Formula	Space group	Case	Theory	Result
trigonal CGe$_{2}$Si$_{5}$	P3m1, no. 156	[11$\bar{2}$0], [1$\bar{1}$00] shear strain component = +1.5%	r2SCAN	N(E) within ~0.2 eV of E$_{F}$ 0.057 states/eV per atom; total energy per atom referenced to zero strain 0.852 meV atom⁻¹; σ$_{shear}$ 0.968 GPa
cubic Ca$_{3}$AlO	Pm$\bar{3}$m, no. 221	uniaxial strain ∥ [110]: -1%	SOGGA	N(E) within ~0.2 eV of E$_{F}$ 0.699 states/eV per atom
monoclinic NbCdI$_{4}$	C2/m, no. 12	-	BEEF-vdW	N(E) within ~0.2 eV of E$_{F}$ 0.770 states/eV per atom
HfV2Ga4	I4/mmm	-	HSE03+SOC	N(E) within ~0.2 eV of E$_{F}$ 0.272 states/eV per atom